Calculated properties

At the DFT (r2SCAN) level, Co1 Cu1 Si2 Y1 (I-4m2) shows a minimum cobalt–silicon bond distance d_min of 2.34 Å, a minimum copper–silicon bond distance d_min of 2.34 Å and a minimum yttrium–silicon bond distance d_min of 3.02 Å.

According to DFT (r2SCAN), Cu2 Ga1 Y1 (P6₃/mmc) has a minimum copper–gallium bond distance d_min of 2.54 Å and a minimum yttrium–copper bond distance d_min of 2.83 Å.

According to DFT (r2SCAN), Pt5 Ti1 Zn2 (I4/mmm) has a minimum platinum–zinc bond distance d_min of 2.65 Å, a dNN(Pt–Pt) of 2.77 Å and a minimum titanium–platinum bond distance d_min of 2.77 Å.

According to DFT (r2SCAN), Ba1 F8 K2 Pu1 (I-4m2) has a minimum plutonium–fluorine bond distance d_min of 2.28 Å, a minimum barium–fluorine bond distance d_min of 2.65 Å and a minimum potassium–fluorine bond distance d_min of 2.68 Å.

According to DFT (r2SCAN), MgH₄C₄O₆ (I222) has a minimum hydrogen–oxygen bond distance d_min of 0.98 Å, a minimum hydrogen–carbon bond distance d_min of 1.09 Å, a minimum carbon–oxygen bond distance d_min of 1.25 Å and a minimum magnesium–oxygen bond distance d_min of 2.04 Å.

At the r²SCAN+rVV10 level, Cs2TlCa2Cl7 (I4/mmm) shows a minimum calcium–chlorine bond distance d_min of 2.66 Å, a minimum cesium–chlorine bond distance d_min of 3.41 Å and a minimum thallium–chlorine bond distance d_min of 3.67 Å.

At the DFT (r2SCAN) level, Sc1 Sn2 Y3 (Ibam) shows a minimum scandium–tin bond distance d_min of 3.15 Å, a dNN(Y–Y) of 3.17 Å and a minimum yttrium–tin bond distance d_min of 3.18 Å.

According to DFT (r2SCAN), Cr1 Ru3 Ta6 (P2₁/m) has a minimum tantalum–chromium bond distance d_min of 2.65 Å, a minimum tantalum–ruthenium bond distance d_min of 2.67 Å and a dNN(Ta–Ta) of 2.74 Å.

According to DFT (r2SCAN), Ba2IrPtGe (P4/nmm) has a minimum iridium–germanium bond distance d_min of 2.50 Å and a minimum barium–platinum bond distance d_min of 3.08 Å.

According to DFT (r2SCAN), CsTlCuF6 (Imma) has a minimum copper–fluorine bond distance d_min of 1.86 Å, a minimum thallium–fluorine bond distance d_min of 2.15 Å and a minimum cesium–fluorine bond distance d_min of 3.26 Å.

At the r²SCAN+U level, Gd1 Mn1 O6 Sb1 (P312) shows a minimum manganese–oxygen bond distance d_min of 1.91 Å, a minimum antimony–oxygen bond distance d_min of 1.98 Å and a minimum gadolinium–oxygen bond distance d_min of 2.34 Å.

According to DFT (r2SCAN), Cu5AgZn6 (Cmmm) has a minimum copper–zinc bond distance d_min of 2.53 Å and a minimum silver–zinc bond distance d_min of 2.65 Å.